trigonal Mg₂Hg₂STe₃ (P3m1)
functional: DFT-HSE06
heat of formation: -0.66 eV/atom

gahnite (ZnAl₂O₄), shear strain of +4.5% between the [001] and [110] directions
functional: DFT-HSE06
calculated lowest direct bandgap: 5.730 eV
reciprocal of the direction-averaged inverse hole effective mass: 0.908 m0
strain energy per atom: 8.988 meV atom⁻¹
shear stress: 6.768 GPa

tetragonal gold manganese telluride Au₄MnTe₄ (I-42m)
functional: DFT-r2SCAN
net spin moment: 0.45 μB per atom

orthorhombic HfTi₇N₈O₄ (Imm2)
functional: mTASK
calculated E_gap: 1.44 eV

monoclinic Ca-Ni-Cd compound Ca₄Ni₄Cd (C2/m)
functional: DFT-PBEsol
volume per atom: 20.4 Å³ per atom

orthorhombic Ga₃Al₃N₅P (Pmm2), -0.5% strain applied along the [010] axis
functional: DFT-r2SCAN
strain energy per atom: 0.232 meV atom⁻¹
σ_uniaxial (tensile > 0): -1.188 GPa

orthorhombic titanium cobalt ruthenium germanide Ti₂CoRuGe₂ (Pmc2₁)
functional: r2SCAN+rVV10
density of states within about 0.4 eV of the Fermi energy: 0.644 states/eV per atom

SnGeO4 (I-4)
functional: DFT-HSE06
volume per atom: 19.6 Å³ per atom